| crystal | case | functional | remark | thermodynamic charge-state transition energy (+2/0) measured from the valence band top of amorphous InGa3Zn2O8 [eV] |
|---|---|---|---|---|
| an O vacancy with added 2 F near the interface of amorphous HfO2 on amorphous InGa3Zn2O8 | 2.0 Å into the amorphous HfO2 from interface 1 | HISS | one site in one model; includes a wider rearrangement of the stack; the same calculation in HSE06 missed its lab check | 2.26 |